Simulation summary

| crystal | symmetry | system | method | remark | defect formation enthalpy ΔH_f [eV] |
|---|---|---|---|---|---|
| Pb3Mn3P2TeO14 | P321, #150 | neutral tellurium-on-lead antisite defect (TePb), 46 atoms per supercell, pure elements as reference | r2SCAN+rVV10 | not the ground state; doubtful: it includes the strain energy of another functional's geometry | 2.9 |
| B3PAsSb | Cm, #8 | neutral antimony-site vacancy (VSb), 36 atoms per supercell, pure elements as reference | DFT (PBEsol) | doubtful: this method may have relaxed the cell to another structure than the given one | 4.4 |
| Sc3BC3 | P4/mmm, #123 | neutral boron-site vacancy (VB), 28 atoms per supercell, pure elements as reference | PET-OMat-S (machine-learned potential) | - | 1.9 |
| MgCdZnO3 | P6_3mc, #186 | neutral zinc interstitial (Zn_i), 48 atoms per supercell, pure elements as reference | r2SCAN meta-GGA | - | 2.2 |
| Ba6AgN | R-3 | neutral Ag vacancy, 32-atom cell, from the pure elements | GAM | doubtful: it includes the strain energy of another functional's geometry | 0.1 |
| MgHgZn4S6 | P3m1, #156 | neutral mercury-on-zinc antisite defect (HgZn) (site 1 of 4), 36 atoms per supercell, pure elements as reference | SCAN+rVV10 | doubtful: it includes the strain energy of another functional's geometry | 1.5 |
| Hf2SnS4Se2 | P3m1, #156 | neutral selenium-on-sulfur antisite defect (SeS) (site 4 of 4), 36 atoms per supercell, pure elements as reference | HSE06+D3(BJ) | doubtful: it includes the strain energy of another functional's geometry | 0.5 |
| Pt2PdAl | P4/mbm, #127 | neutral platinum-on-palladium antisite defect (PtPd), 32 atoms per supercell, pure elements as reference | r2SCAN+SOC | doubtful: it includes the strain energy of another functional's geometry | 0.0 |